Q: What does HSE06 hybrid DFT give for interstitial H near the interface of SiO2 on Si(001) under 1.5% biaxial compression (8.3 Å into the Si from interface 1, bonded to 2 Si at charge +1, bonded to 1 Si at charge -1) (remark: one site in one model; this method missed its lab check)?
A: The 29Si isotropic hyperfine interaction at the main spin-bearing atom, charge state 0 is -147.2 MHz.

Q: What does HSE06 hybrid DFT give for interstitial H near the interface of SiO2 on the polar faces of GaN (0.1 Å into the amorphous SiO2 from interface 2, the N face, (000-1), of GaN against SiO2, bonded to 1 N at charge +1, bonded to 1 Si at charge -1) (remark: one site in one model; the H stays a proton, with its electrons on the stack's own atoms; this method missed its lab check)?
A: The 29Si isotropic hyperfine interaction at the main spin-bearing atom, charge state 0 is -878.6 MHz.

Q: What does HSE06 hybrid DFT give for a near-interface Si vacancy in Si₄O₅N₂/Si(001) (3.3 Å into the Si from interface 2, at a site bonded to 4 Si) (remark: one site in one model; the carrier is trapped on other atoms nearby; this method missed its lab check)?
A: The 29Si isotropic hyperfine interaction at the main spin-bearing atom, charge state +1 is -259.1 MHz.

Task: estimate the HSE06 hybrid DFT result for a near-interfacial Si atom occupying one C site in a stack of SiO₂ on the polar planes of 4H-SiC (3.8 Å into the 4H-SiC from interface 1, the Si face, (0001), of 4H-SiC against SiO2, at a site bonded to 4 Si) (remark: one site in one model; this method missed its lab check).
Answer: 29Si isotropic hyperfine interaction at the main spin-bearing atom, charge state +1 -5.0 MHz